Sn5Te6 (R-3m) by r2SCAN → electrical resistivity along the a axis at 300 K 99 μΩ-cm, electrical resistivity along the c axis at 300 K 140 μΩ-cm
TaCr2 (Fd-3m) by r2SCAN → phonon energy at 50% accumulation of the 77 K electrical resistivity 17 meV
Ba2BiVO6 (Cmc2_1) by r2SCAN (remark: signs depend on the cell's orientation) → ionic contribution to the electro-optic coefficient r13 1.65 pm/V, ionic contribution to the electro-optic coefficient r42 1.59 pm/V, ionic contribution to the electro-optic coefficient r23 1.16 pm/V, ionic contribution to the electro-optic coefficient r51 0.72 pm/V, ionic contribution to the electro-optic coefficient r33 0.56 pm/V
La3Ta2N5S2 (I4/mmm) by r2SCAN → calculated direct band gap with SOC 0.62 eV